Calculated properties

HSE06 predicts that F on C's site next to N on C's site in 4H-SiC (P63mc) (4H polytype, charge +1, spin 1/2, on the hexagonal site of C and the quasi-cubic site of C, about C1 symmetry, nucleus: C with 4 Si at 1.88 Å, 4.93 Å from the atom with the most spin) (remark: this charge is never the stable one) has an A_iso(¹³C) of 32.0 MHz, an axial component b of the carbon-13 hyperfine tensor (A∥ = a + 2b) of 2.85 MHz, an atomic spin population (Voronoi partitioning) of 0.033 electrons, a net s-electron spin within the atom's projector augmented-wave sphere of 0.005 electrons and a p-projected spin magnetization within the atom's PAW sphere of 0.015 electrons.